Calculated properties

r2SCAN meta-GGA run on vacant O site near the boundary between non-crystalline Y2O3 and non-crystalline SiO2, 4.3 Å from interface 1 in a-Y2O3, coordinated by 3 Y (remark: one site in one model; shallow levels aren't counted; a lower structure may be missing) finished: preferred charge state for a Fermi level at the valence band top of amorphous Y2O3 = 2 e, most stable charge state when EF lies at the CBM of a-Y2O3 = 0.00 e